Crystal & Space group & System & Functional & Remark & Result \\
\hline
InAl$_4$P$_5$ & R3m & - & GGA-PBEsol & - & harmonic average of the effective mass of holes over crystal directions 0.361 mₑ; G$_H$ 42.24 GPa; Hill-averaged Young's modulus 108.2 GPa; elastic stiffness constant C$_{11}$ 146.4 GPa; elastic stiffness constant C$_{12}$ 54.09 GPa \\
HfZr$_2$S$_2$Se$_2$Te$_2$ & Cm & +2.4% biaxial strain in the (001) plane, other dimensions held & HISS & doubtful & calculated VBM–CBM gap 0.40 eV \\
MgCdSTe & R3m & - & LDA & - & volume per atom 27.4 A^3/atom \\
Ga$_4$Te$_3$Se & P3m1 & at 1.5 GPa & rVV10 & - & lowest optical-branch frequency at the BZ center (negative for an imaginary mode) 21.67 1/cm \\
Ti$_6$IrPd & I4/mmm & - & GGA-PBEsol & - & elastic stiffness constant C$_{33}$ 197.3 GPa; elastic stiffness constant C$_{44}$ 93.36 GPa; Hill-averaged Poisson ratio 0.311; polycrystalline longitudinal sound velocity 5.590 km s⁻¹; aggregate shear-wave velocity V$_S$ 2.926 km s⁻¹; Debye temperature (elastic) 390.3 K \\
CsRbHgGeSe4 & I-4 & - & r²SCAN & doubtful: the cell and its end members may not have kept one structure & ΔE$_{mix}$ vs. I$\bar{4}$ Rb$_2$HgGeSe$_4$ and I$\bar{4}$ Cs$_2$HgGeSe$_4$ 11.67 meV atom⁻¹ \\
ZrMo2C & P63/mmc & - & optB88-vdW & doubtful: it includes the strain energy of another functional's geometry & formation energy from the elements -0.05 eV/atom \\
Fe$_2$BiSbO$_8$ & Immm & +0.8% uniaxial strain along [100] & r²SCAN & - & lowest optical-branch frequency at the BZ center (negative for an imaginary mode) 72.41 1/cm \\
ScAgTiS4 & Imma & - & PET-OMAD-S (machine-learned potential) & without LO-TO splitting & ω$_{max}$(Γ) 379 1/cm \\
Y2ZrAs3 & I4/mmm & - & HISS & - & calculated VBM–CBM gap 0.00 eV \\
Cs$_2$MoF$_5$ & P4/mmm & +1.5% biaxial strain in the (001) plane & r2SCAN+D3(BJ)-ATM & not the ground state & total magnetic moment per atom 0.38 μ_B/atom \\
Mg$_4$TeS$_3$ & P$\bar{4}$3m & - & GGA-PBEsol & - & formation energy from the elements -1.22 eV/atom \\
Pt$_3$Rh & P$\bar{6}$m2 & - & LDA & - & volume per atom 14.4 A^3/atom \\
SnGeS$_2$ & Pm & - & r2SCAN+rVV10 & - & formation energy from the elements -0.41 eV/atom \\
CaFe$_2$Al$_3$ & P4/mmm & - & TM & - & total magnetic moment per atom 0.58 μ_B/atom \\
MgTiZn$_2$ & Fm$\bar{3}$m & - & HSE06 & - & formation energy from the elements -0.05 eV/atom \\